DFT results

We ran PBEsol on HSE06 geometries on the (C_i–Al_Si) defect complex in 4H-silicon carbide (4H polytype, charge 0, spin 1/2, on the quasi-cubic site of Si, about Cs symmetry, nucleus: C with 4 Si at 1.88 to 1.91 Å, 2.72 Å from the atom with the most spin, mean of 2 alike) and found that its isotropic ¹³C hyperfine coupling a is 46.0 MHz, its axial ¹³C hyperfine coupling b (A∥ = a + 2b) is 3.92 MHz and its net spin on the atom (in its Voronoi cell) is 0.043 electrons.
When the (H_i–C_i) defect complex in cubic diamond (carbon) (charge 0, spin 1/2, about Cs symmetry, nucleus: C with 4 C at 1.44 to 1.58 Å, 2.23 Å from the atom with the most spin, mean of 2 alike) is calculated with DD-PBE0 on HSE06 geometries, the isotropic ¹³C hyperfine coupling a is 61.8 MHz, the axial ¹³C hyperfine coupling b (A∥ = a + 2b) is 5.89 MHz and the net spin on the atom (in its Voronoi cell) is 0.043 electrons.